First-principles data

DFT (LDA) predicts that CuFe3 in Pm-3m has an E_f of 0.1 eV/atom.
DFT (LDA) predicts that vulcanite CuTe in Pmmn has a N(E) within ~0.4 eV of E_F of 0.397 states/eV per atom.
DFT (PBE) gives an oxygen atom occupying a nitrogen lattice site in AlGaNP in P3m1 (1 in 9) (remark: doubtful) a total magnetic moment per cell of 0.480 Bohr magnetons and a max. atomic spin moment m_s of 0.016 Bohr magnetons.
DFT (PBEsol) predicts that an isolated sheet of ordered TiSTe0.75Se0.25 has a N(E) within ~0.4 eV of E_F of 0.644 states/eV per atom.